{"formula": "conversion of adsorbed Al(C₂H₅)₂ and adsorbed CuCl into adsorbed Al(C₂H₅)₂Cl and adsorbed Cu on Al-terminated θ-CuAl₂(001)", "xc": "harmonic transition-state theory on rev-vdW-DF2", "remark": "this method missed its lab check on barriers; the surface itself rearranges", "log10 of the backward rate constant in s⁻¹ (300 °C, per site at unit coverages)": 5.8}
{"formula": "the gas-phase reaction Sn(iBu)Cl3 → SnHCl3 + Me2C=CH2", "xc": "ωB97M-V//PBE0-D3(BJ)", "remark": "not checked against measurements", "reaction enthalpy at 298 K [kJ/mol]": 116.9, "Gibbs energy of reaction at 298 K and 1 bar [kJ/mol]": 69, "Gibbs energy of reaction at 500 K and 1 bar [kJ/mol]": 33, "Gibbs energy of reaction at 700 K and 1 bar [kJ/mol]": -3}
{"formula": "bare Rh(111) surface", "case": "O atom (in CO; bonded to C) of reacted Co(CO)3(NO) (split into C2CoNO3 (on Rh) and CO (on Rh)), coverage 1.01 per nm²", "xc": "r²SCAN on r²SCAN+rVV10 geometries", "remark": "other products may be lower", "Bader charge of O (ground state) [e]": -1.08, "Bader charge of O (with the core hole, counting its charge) [e]": -0.72, "adsorbate's gain of Bader electrons with the core hole (which overstates the charge transfer)": 0.90}
{"formula": "Ru(0001), with a quarter layer of O in hcp hollows (2×2)", "case": "B atom (bonded to 3 C, and to O of the surface) of intact adsorbed BMe3, coverage 0.99 per nm²", "xc": "r²SCAN on r²SCAN+rVV10 geometries", "Bader charge of B (ground state) [e]": 2.01, "Bader charge of B (with the core hole, counting its charge) [e]": 0.41, "adsorbate's gain of Bader electrons with the core hole (which overstates the charge transfer)": 0.58}